{"formula": "pristine (010) facet of Pnma NiSi (smallest lattice constant b)", "case": "surface Ni atom (bonded to 4 Si, and to Cl of the adsorbate; 0.1 Å above the adsorbate-free surface's top heavy atom) beside reacted Si2Cl6 (split into Cl4Si2 (on Ni and Si) and 2 × Cl (on Si)), areal coverage of 0.89 per square nanometer", "xc": "r²SCAN ΔSCF on r²SCAN+rVV10 geometries", "remark": "its lab check passed, but had no case like this; the thin slab distorts; the surface is metastable, as it has a lower form; other products may be lower", "core-level Ni 2p3/2 binding-energy shift (relative to the substrate's own line) [eV]": -0.92, "initial-state part of the Ni 2p3/2 shift (relative to the substrate's own line) [eV]": -0.86, "final-state (screening) part of the Ni 2p3/2 shift (relative to the substrate's own line) [eV]": -0.06}